When CrB (Cmcm) is measured, the work function is 3.03 eV (298 K). DFT (PBEsol) predicts that a (110) slab of tetragonal chromium monoboride (6.1 Å thick layer) (remark: doubtful) has a work function Φ of 5.1 eV.
r2SCAN meta-GGA gives a (100) slab of MgAl2 (space group Cmcm, orthorhombic) (4.2 Å thick layer) a work function Φ of 3.9 eV.
r2SCAN+rVV10 gives a (100) slab of YRh2Ge2 (space group I4/mmm, tetragonal) (8.2 Å thick layer) a work function Φ of 4.3 eV.
DFT (PBEsol) predicts that a (110) slab of half-Heusler NiZnSb (10.3 Å thick layer) has a work function Φ of 4.6 eV.